Calculated properties

r2SCAN meta-GGA gives an O vacancy with 2 Y in place of 2 Hf beside it near the interface of monoclinic HfO2(001) on amorphous SiO2 (0.2 Å into the monoclinic HfO2 from interface 1) (remark: one site in one model; the defect moves or rebonds away from this site; the same calculation in HSE06 missed its lab check) a trap level E_t(0/-2) above E_V of monoclinic HfO2 of 4.42 eV.